Simulation summary

Calculations on Mo on Co's site in B20 CoSi (P213) with RPBE (remark: not checked against measurements) yield an isotropic principal value of the elastic dipole (positive if it expands the crystal) of 13.4 eV.
Calculations on Pt on Al's site in Al (Fm-3m) with RPBE (remark: the same calculation in PBEsol missed its lab check) yield an isotropic principal value of the elastic dipole (positive if it expands the crystal) of -3.1 eV.
Calculations on a substitutional platinum dopant (PtCu) in fcc copper with RPBE (remark: the same calculation in PBEsol missed its lab check) yield an isotropic principal value of the elastic dipole (positive if it expands the crystal) of 3.3 eV.
With DD-r2SCAN, we obtain for a substitutional gallium impurity at the silicon site (GaSi) in zinc-blende Si₀.₅Ge₀.₅ (F-43m, No. 216) (chemically ordered alloy, most stable configuration at every charge state) (remark: not checked against measurements) an isotropic principal value of the elastic dipole (positive if it expands the crystal) (charge -1, Fermi level at the valence band top) of 1.7 eV.